## Hf3Ga2Sb [Pbcm]
r2SCAN results
mean Bader charge (Hf): 1.24 e
mean Bader charge (Ga): -1.08 e
mean Bader charge (Sb): -1.56 e

## InSc2N [R-3m]
r2SCAN results
mean Bader charge (Sc): 1.59 e
mean Bader charge (In): -1.16 e
mean Bader charge (N): -2.02 e

## ZrTe2 [C2/m]
r2SCAN+rVV10 results
mean Bader charge (Zr): 1.76 e
mean Bader charge (Te): -0.88 e

## AuPdTiZr [P4mm]
r2SCAN results
mean Bader charge (Zr): 1.12 e
mean Bader charge (Ti): 0.93 e
mean Bader charge (Pd): -0.92 e
mean Bader charge (Au): -1.09 e

## AlGaMgO4 [Imma]
r2SCAN results
mean Bader charge (Mg): 1.75 e
mean Bader charge (Ga): 1.94 e
mean Bader charge (Al): 2.59 e
mean Bader charge (O): -1.57 e

## Ag6Au5In [Immm]
r2SCAN results
mean Bader charge (Ag): 0.14 e
mean Bader charge (Au): -0.31 e
mean Bader charge (In): 0.67 e

## Na3Cd2SbO6 [C2/m]
r2SCAN results
mean Bader charge (Na): 0.87 e
mean Bader charge (Cd): 1.24 e
mean Bader charge (Sb): 2.94 e
mean Bader charge (O): -1.34 e

## Pt9Sc2Sb [P4/mmm]
r2SCAN results
mean Bader charge (Sc): 1.73 e
mean Bader charge (Pt): -0.50 e
mean Bader charge (Sb): 1.04 e